Simulation summary

At the r²SCAN level, an Hf atom inserted into amorphous W2C (relaxation started from the biggest holes in the network, averaged over sites) (remark: this method missed its lab check; a learned potential made the glass; an estimate, as the glass settled further at some sites; the glass settled further at some sites; other atoms move most in some hops; single hops understate the barrier to diffusion) shows an insertion energy at the transition state of the easiest hop, with respect to bulk Hf of 3.38 eV. At the RPBE on r²SCAN geometries level, an extra Sn atom in amorphous TaN (relaxed from the largest voids, mean over sites) (remark: the same calculation in r2SCAN missed its lab check; a learned potential made the glass; the glass settled further at some sites; an estimate, as the glass settled further at some sites; single hops understate the barrier to diffusion) shows an insertion energy at the transition state of the easiest hop, with respect to bulk Sn of 4.41 eV. At the PBEsol on r²SCAN geometries level, an Ge atom inserted into amorphous W2C (relaxation started from the biggest holes in the network, averaged over sites) (remark: the same calculation in r2SCAN missed its lab check; a learned potential made the glass; an estimate, as the glass settled further at some sites; single hops understate the barrier to diffusion) shows an insertion energy at the transition state of the easiest hop, with respect to bulk Ge of 3.16 eV. According to RPBE on r²SCAN geometries, an extra Mg atom in amorphous Ti35Al15N50 (relaxed from the largest voids, mean over sites) (remark: the same calculation in r2SCAN missed its lab check; a learned potential made the glass; an estimate, as the glass settled further at some sites; single hops understate the barrier to diffusion) has an insertion energy at the transition state of the easiest hop, with respect to bulk Mg of 1.62 eV.